low-cristobalite SiO2(101) with 4.9 single silanol groups per square nanometre, reaction O-SiMe3* + Ta(NMe2)5 → O-Ta(NMe2)4* + SiMe3(NMe2) (inhibitor's displacement; following O-H* + SiMe3(NMe2) → O-SiMe3* + HNMe2; the grafted Si is bonded to one O of the surface), 1.63 nm² cell | r2SCAN+rVV10 (remark: not checked against measurements; a lower path may exist; the saddle covers only part of the step) | forward reaction barrier from the adsorbed state 2.86 eV | E_TS − E(separated reactants) 1.85 eV | activation energy of the reverse reaction starting from the adsorbed products 2.63 eV | overall energy barrier including desorption (largest rise from any state to a later one) 2.86 eV